Calculated properties

Calculations on the reaction Rh(cod)(Cp)* → Rh(cyclo[CH2CH2CHCHCH2CHCHCH])(Cp)* + H* on Rh(111) precovered with 3.8 NH per nm² (1.57 nm² cell, cod: 1,5-cyclooctadiene) with harmonic transition-state theory on RPBE//rev-vdW-DF2 (remark: any barrier to entering the layer is left out; may be too fast, as any rise to the separated fragments isn't counted) yield a log10(sr) at 300 °C, with sr the reactive sticking coefficient without blocking by the layer of -16.1.

With r²SCAN+rVV10, we obtain for the reaction Al(iBu)3 → C12H26Al* + H* (by C-H scission; Al(iBu)3 = triisobutylaluminium) on pristine W(110) (1.48 nm² supercell) a dTS(C–H) of the bond cleaved in the reaction of 1.62 Å and a lower bound on the saddle-point imaginary frequency of 926 1/cm.

With r²SCAN-D4//ωB97X-D3(BJ), we obtain for the gas-phase dissociative ionization e⁻ + Cu(acac)(N2) → Cu(N2)⁺ + acac + 2 e⁻ (acac: acetylacetonato) (remark: not checked against measurements) a thermodynamic threshold energy at 0 K of 11.54 eV.

With LAK on r²SCAN geometries, we obtain for a Ga atom (bonded to 4 O; 3.75 Å from the defect) at interstitial H (charge -1; as H on metal; nearest metals Zn at 1.8 Å, In at 1.9 Å, Ga at 2.6 Å, Zn at 2.7 Å and Ga at 3.4 Å) in amorphous InGaZnO4 of low density (5.53 g/cm³) (remark: such values missed their lab check; a learned potential made the glass; usually not the lowest form at this charge) a C_Q (e²qQ/h) of ⁷¹Ga of 12.3 MHz.

With LDA on r²SCAN geometries, we obtain for the intrinsic stacking fault on (111) in Si (space group Fd-3m) (under 2% tensile biaxial strain in the plane) (remark: not checked against measurements) a planar fault energy of 63.2 mJ/m².

Calculations on C substituting for Si at the Σ11 (113)[1-10] symmetric tilt grain boundary in fluorite NiSi2 (one solute atom per 0.72 nm²) with PBEsol (remark: not checked against measurements; the solute relaxes over 1 Å off that site) yield an impurity segregation energy at the most favourable site with respect to a substitutional lattice site in bulk NiSi2 (negative = exothermic) of -1.98 eV.

With scalar-relativistic PBE0, we obtain for an isolated pair of neutral Al and Cd atoms (lowest electronic state found, spin-unrestricted) (remark: unlike r2SCAN's) a net number of unpaired electrons at 1.5 Å of 1.

With ωB97M-V/SMD//B3LYP-D4 with no outer waters, we obtain for the aqueous conversion of [Ti(C7H5O2)(OH)3(H2O)2] (distorted octahedral, singlet, ligand bound by 1 carboxyl O) to [Ti(C7H5O2)(OH)3] (trigonal bipyramidal, singlet, ligand bound by 2 carboxyl O) (balanced by liquid water; ligand, in any protonation state: benzoate) (remark: not checked against measurements) a ΔG⦵ at 25 °C of -1.2 kJ/mol.

With r2SCAN, we obtain for monoclinic (P21/c) Hf0.5Zr0.5O2 with Ca on 3.12% of the cation sites and compensating vacancies on 1.56% of the O sites (clamped to the polar phase's (111) plane at -1% biaxial strain, in its own lowest orientation, one quasi-random Zr16Hf15CaO63 cell) (remark: not checked against measurements; the monoclinic phase is strongly distorted) an average clamped static dielectric constant of 23.7, a low-frequency clamped dielectric constant normal to the film, long axis at about 55° and twofold axis at about 55° to the normal, normal within its acute angle of 21.6, a ⟨ε∞⟩ of 4.64, a smallest principal value of εr^S (static) of 16.3, a middle eigenvalue of the static dielectric tensor at fixed strain of 22.8 and a largest principal static dielectric constant at fixed strain of 32.1.

Calculations on orthorhombic Ca2Pd2Ag (space group Immm) (r2SCAN-optimized geometry with lattice parameters a < b < c) with LAK + Boltzmann transport with a constant mean free path (remark: the same calculation in r2SCAN missed its lab check) yield an initial slope dρ_H/dB of the ordinary Hall resistivity for B ∥ a at 295 K (negative if electron-like) of -2.97 ×10⁻¹⁰ m³/C, an ordinary Hall coefficient for B ∥ b and ωcτ ≪ 1 at 295 K (RH < 0 for electrons) of -4.57 ×10⁻¹⁰ m³/C, an ordinary Hall coefficient R0 in the low-field limit (T = 295 K, H ∥ c, negative for electrons) of -1.95 ×10⁻¹⁰ m³/C and a 295 K ordinary Hall coeff. (low field, avg. over directions, − for electrons, + for holes) of -3.16 ×10⁻¹⁰ m³/C.

With r2SCAN, we obtain for Na incorporated on the Ga sublattice (Na_{Ga}) in wurtzite gallium nitride (space group P6_3mc) (q = -2) a radial distance R of the 3 nearest N atoms from Na of 2.19 Å, a longitudinal force constant ΦL(Na–N) for the 3 N atoms nearest to Na of 4.9 eV/Å², a Na–N distance (4th nearest N atom) of 2.22 Å and a bond-stretching force constant k between Na and its 4th closest N atom of 4.2 eV/Å².

Calculations on a T-phase (P42/nmc) HfO2 (101) film with 5 layers of metal ions and vacuum on both sides (indexed in a 3.6 × 3.6 × 5.2 Å basis, double-sided HF adsorption, 1 per side per 45 Å² cell) with r²SCAN+rVV10 (remark: not checked against measurements; sensitive to the arrangement of H; the k-mesh can miss a band edge) yield an EA (bulk band edge, mean of both faces) of 2.69 eV.

With B2GP-PLYP-D3(BJ)//ωB97X-D3(BJ), we obtain for the gas-phase dissociation TeH(vinyl) → TeH + C2H3 (remark: not checked against measurements) a bond strength (BDE, 0 K) of 2.58 eV.

Calculations on the decomposition AlH2I* → AlHI* + H* over Al-terminated γ-TiAl(110) with harmonic transition-state theory on r²SCAN+rVV10//rev-vdW-DF2 (remark: the same calculation in rev-vdW-DF2 missed its lab check on barriers; a bond is so stretched that an adsorbate may be little more than its pieces; the slab's lower magnetic state isn't used) yield a decadic logarithm of the forward rate coefficient in s⁻¹ at 200 °C of 11.6, a decadic logarithm of the forward rate coefficient in s⁻¹ at 300 °C of 11.8 and a decadic logarithm of the forward rate coefficient in s⁻¹ at 400 °C of 12.0.

With ωB97M-V/SMD//B3LYP-D4, we obtain for the aqueous cleavage of the Si-O bond of SiF3-OSO2OH (a cluster model of SiO2 in sulfuric acid) by HF with H3O⁺ (3 additional explicit water molecules, 1 M preassociated etchant, associative pathway) (remark: this method missed its lab check; the change with temperature is unreliable) an overall free-energy barrier ΔG‡ (80 °C, largest climb from the reactants or any earlier minimum) of 22.7 kJ/mol and a log₁₀(k_TST/s⁻¹) per bond (80 °C, [preassociated etchant] = 1 M) of 9.5.

With HSE06 on r²SCAN+rVV10 geometries, we obtain for Ga/Ta co-doped tetragonal Hf0.5Zr0.5O2 (P42/nmc) with 12.5% Ga and 12.5% Ta on the cation sites (fully relaxed Hf12Zr12Ga4Ta4O64 supercell, one special quasi-random structure) (remark: the same calculation in r2SCAN+rVV10 missed its lab check) an energy relative to the polar o-phase (Pca2_1) of -9.6 meV per formula unit.